DFT results

formula, symmetry, system, method, surface energy [J/m²]
titanium monosilicide, "Cmmm, No. 65", "(010)-oriented surface, 12.3 Å thick layer", PBEsol, 1.39